Computed values

DFT-r2SCAN gives rhombohedral Cs₂Ac₂IrO₇ in R3̄c an energy above the ground-state hull of 0.0 meV/atom, a crystal binding energy relative to isolated atoms of 5.22 eV per atom, a ρ of 8.05 g cm⁻³ and a formation energy with SOC of -2.269 eV per atom. r2SCAN+rVV10 gives monoclinic LiTlMg₂Cl₆ in C2/c a mean Bader charge on lithium atoms of 0.90 e, a mean Bader charge on thallium atoms of 0.76 e, a mean Bader charge on magnesium atoms of 1.73 e and a mean Bader charge on chlorine atoms of -0.85 e.